Computed values

Calculations on ordered Ba0.75Sr0.25O (space group Pm-3m, cubic) with rigid-ion Morse (force field) (remark: doubtful: the cell and its end members may not have kept one structure) yield a ΔE_mix vs. Fm-3m BaO and Fm-3m SrO of 26.71 meV atom⁻¹.
Calculations on RbScC2O6 (space group R-3, rhombohedral) with mBEEF (remark: doubtful) yield a hole eff. mass (directional harmonic avg.) of 3.606 m0.
With DFT-PBEsol, we obtain for TiMoC (space group Pmn21) an E_form of -0.55 eV/atom.
With r2SCAN+D4, we obtain for CdHgZn5Se7 (space group R3m, rhombohedral) an atomic volume of 24.2 Å³/atom.
Calculations on CaRh3SiGe (space group P-6m2) with DFT-PBEsol yield an elastic tensor component C44 of 91.29 GPa, an unscreened plasma energy averaged over polarisation directions of 5.095 eV, an unscreened plasma energy in the basal plane of 2.975 eV, a Drude ħω_p (c-axis component) of 7.757 eV, a directionally averaged resistivity–mean free path product of 13.77 10⁻¹⁶ Ω m² and a product of resistivity and electron mean free path in the ab plane of 31.57 10⁻¹⁶ Ω m².
With PBEsol+DMFT, we obtain for Sc2NiP (space group Amm2) a largest persistent d-electron local moment in the paramagnet of 0.040 μ_B, a maximum short-time (τ = 0) d-shell moment of 1.018 μ_B and a ratio of the quasiparticle effective mass to the band mass of 1.060.
With PET-OMAD-S (machine-learned potential), we obtain for W3TaSi8 (space group P4/mmm, tetragonal) an atomic volume of 13.6 Å³/atom.
With rVV10, we obtain for Ca2MnI6 (space group P-31m, trigonal) (remark: without LO-TO splitting) a top zone-centre optical mode of 197 cm^-1.
With DFT-HSE06, we obtain for ordered Hf1.5Zr0.5S (space group P-3m1, trigonal) an E_form of -1.16 eV/atom.
Calculations on ordered Sc0.5Al0.5N (space group P-4m2, tetragonal) (-1% biaxial strain in the (001) plane) with DFT-r2SCAN yield a min. optical phonon freq. at Γ (imag. as negative) of 273.0 cm^-1, a mean phonon thermal conductivity κ_ph at a temperature of 300 K of 94.62 W/mK, a basal-plane (⊥ c) lattice thermal conductivity at room temperature of 109.6 W/mK, a lattice thermal conductivity in the c direction at room temperature of 64.74 W/mK and a lattice thermal conductivity (κ_xx + κ_yy + κ_zz)/3 at room temperature with one isotope per element of 94.69 W/mK.
Calculations on rhombohedral barium titanate (+1.5% uniaxial strain along [11-20]) with BEEF-vdW yield a calculated VBM–CBM gap of 2.44 eV. Experiment gives unstrained BaTiO3 (P4mm) a band gap of 3.4 eV.
Calculations on Cu5Ge (space group R32, rhombohedral) with mBEEF yield an atomic volume of 11.9 Å³/atom.
Calculations on GaSbTa2O8 (space group P2, monoclinic) with SCAN yield a calculated VBM–CBM gap of 2.38 eV.
Calculations on TaW5 (space group Cmmm) (-3.6% uniaxial strain along [001]) with HISS yield a density of states within about 0.2 eV of the Fermi energy of 0.219 states/eV per atom, an E(ε) − E(0) of 27.36 meV atom⁻¹ and a tension-positive uniaxial stress of -15.04 GPa.
With PBEsol+DMFT, we obtain for TaNbVN3 (space group P3) a largest persistent d-electron local moment in the paramagnet of 0.163 μ_B, a maximum short-time (τ = 0) d-shell moment of 1.706 μ_B and a ratio of the quasiparticle effective mass to the band mass of 1.212.
With DFT-PBEsol, we obtain for Li2BaCaSbAs (space group C2/m, monoclinic) (remark: doubtful: it relaxed to a cell whose proportions differ from the given one's by over 8%) a longitudinal wave speed c_L in a polycrystal of 4.299 km/s, a shear sound speed (polycrystalline) of 2.656 km/s and a Debye characteristic temperature from elastic data of 298.8 K.
Calculations on CsVS2 (space group C2/c, monoclinic) with DFT-HSE06 yield a maximum local spin moment of 0.015 μ_B.
With rVV10, we obtain for Pb2Br2ICl (space group Pm, monoclinic) (remark: doubtful: the cell and its end members may not have kept one structure) a ΔE_mix vs. P21/m PbBrI and P21/m PbBrCl of 20.63 meV atom⁻¹.
Calculations on RbLiSe (space group P4/nmm, tetragonal) with DFT-PBEsol yield an incompressibility of 24 GPa.
Calculations on Na3CrMo2O6 (space group C2/m, monoclinic) with PBEsol+DMFT (remark: not the ground state) yield a largest persistent d-electron local moment in the paramagnet of 2.670 μ_B and a maximum short-time (τ = 0) d-shell moment of 2.863 μ_B.
Calculations on Cs2SiS3 (space group C2/m) (-0.75% uniaxial strain along [010]) with PET-OMAD-S (machine-learned potential) yield an atomic volume of 32.1 Å³/atom.
Calculations on Ba2PdSe (space group R-3m, rhombohedral) with DFT-PBEsol (remark: doubtful) yield a direction-averaged optical dielectric constant of 9.353 and a direction-averaged n(0) of 3.058.
Calculations on Mg2Pd (space group I4/mmm, tetragonal) (on the lattice of Ti2Pd) with optB86b-vdW yield a min. optical phonon freq. at Γ (imag. as negative) of 210.0 cm^-1.
With DFT-r2SCAN, we obtain for Sc2AlIn3Se6 (space group Cm, monoclinic) an isotropic Poisson ratio (VRH) of 0.234, a longitudinal wave speed c_L in a polycrystal of 2.745 km/s, a shear sound speed (polycrystalline) of 1.617 km/s and a Debye characteristic temperature from elastic data of 179.1 K.